DFT results

r2SCAN+rVV10 run on tetragonal Ta₅Si₃ (101) with a tetragonal Sn (100) overlayer finished: W_sep = 2.56 J m-2, minimum atom–atom distance between film and substrate = 2.80 angstrom, contact potential across the interface = 0.231 eV
r2SCAN+rVV10 run on rhombohedral InSe (0001) with a cubic TmIn₃ (111) overlayer (remark: this method failed a lab check: work of separation) finished: W_sep = 0.387 J m-2
r2SCAN+rVV10 run on cubic GaAs (100) with a cubic SrO (100) overlayer finished: W_sep = 0.828 J m-2, minimum atom–atom distance between film and substrate = 1.93 angstrom, interface dipole potential step ΔV = -2.83 eV
r2SCAN+rVV10 run on Fm-3m Ag(110) on Cmc21 Sr2Nb2O7(010) (remark: this method failed a lab check: work of separation) finished: W_sep = 0.725 J m-2